At the DFT-LDA level, SnMoTi2 (P4/mmm, No. 123) shows a DOS within ~0.2 eV of EF of 0.629 states/eV per atom and a ⟨vF⟩ of 3.062 10⁵ m/s. According to GGA-PBEsol, Pt4SiP (R-3m, No. 166) (at the lattice parameters of Rh4SiP) has a DOS within ~0.2 eV of EF of 0.736 states/eV per atom, a ħω_p (directional average) of 6.068 eV, a free-carrier plasma energy in the ab plane of 6.063 eV, a Drude plasma energy ħω_p along the c axis of 6.078 eV, a bulk resistivity × MFP, directional mean of 7.664 10⁻¹⁶ Ω m² and a resistivity–mean free path product in the basal plane of 7.617 10⁻¹⁶ Ω m².